formula	system	theory	remark	E$_{bind}$ vs. free atom (> 0 if bound) [eV]
isolated Ir adatom on clean m-ZrO$_2$(-111)	no reaction with the surface	rev-vdW-DF2	the same calculation in r2SCAN+rVV10 missed its lab check; rests on an intact structure that is metastable against reacting with the surface	3.27
single Ag adatom on clean Ge(100)-p(2×2) with buckled dimers	no reaction with the surface	rev-vdW-DF2	the same calculation in r2SCAN+rVV10 missed its lab check; may include a change of the surface itself	2.12
single niobium atom on the (111) face of aluminum	no reaction with the surface	RPBE	the same calculation in r2SCAN+rVV10 missed its lab check	3.60
single Ag adatom on bare rutile TiO2(110)	no reaction with the surface	HSE06+D3(BJ)//r²SCAN+rVV10	the same calculation in r2SCAN+rVV10 missed its lab check; the program warned about an electronic state; depends on the slab's thickness	0.70
lone Bi adatom on an octahedrally coordinated (1T) SnS$_2$ monolayer	no reaction with the surface	PBEsol	the same calculation in r2SCAN+rVV10 missed its lab check; the intact adatom is only metastable	1.40
single Pd adatom on clean TiC(100)	no reaction with the surface	RPBE	the same calculation in r2SCAN+rVV10 missed its lab check	2.55
single tantalum atom on the (111) face of rhodium	no reaction with the surface	RPBE	the same calculation in r2SCAN+rVV10 missed its lab check	7.26
single Fe adatom on the bare wurtzite ZnO(10-10) surface	no reaction with the surface	PBEsol	the same calculation in r2SCAN+rVV10 missed its lab check	2.56
single zinc atom on the (0001) face of titanium	no reaction with the surface	PBEsol	the same calculation in r2SCAN+rVV10 missed its lab check; the program warned about an electronic state; the slab's magnetism may be an artefact	1.87
single Ag adatom on α-cristobalite SiO2(101) with 2.4 OSiMe3 and 2.4 OH per nm²	no reaction with the surface	rev-vdW-DF2	the same calculation in r2SCAN+rVV10 missed its lab check; an atom lies within the surface	0.31
single Nb adatom on a free monolayer of MoS2, with one top S in 16 missing	no reaction with the surface	rev-vdW-DF2	the same calculation in r2SCAN+rVV10 missed its lab check; the program warned about an electronic state	5.90
Au on Si(111) fully capped with CH$_3$ (one per top Si atom), single-adatom limit	no reaction with the surface	r²SCAN+rVV10	this method missed its lab check; may include a change of the surface itself; an atom lies within the surface; the intact adatom is only metastable	0.65
lone Nb adatom on an octahedrally coordinated (1T) HfS$_2$ monolayer	no reaction with the surface	r²SCAN+rVV10	this method missed its lab check	4.46
single Mg adatom on clean GaN(10-10)	no reaction with the surface	r²SCAN+rVV10	this method missed its lab check; the intact adatom is only metastable	1.84
single adatom of Pd on a one-layer-thick MoSe$_2$ sheet	no reaction with the surface	rev-vdW-DF2	the same calculation in r2SCAN+rVV10 missed its lab check	2.17
single Bi adatom on clean GaAs(110)	no reaction with the surface	PBEsol	the same calculation in r2SCAN+rVV10 missed its lab check	2.13
lone Nb adatom on TiN(111) with F filling all the sites that the next N layer would occupy	any adsorbate–surface reaction included	PBEsol	the same calculation in r2SCAN+rVV10 missed its lab check; it reacts with the surface, and a lower structure may well be missing; the program warned about an electronic state; an idealized termination	3.25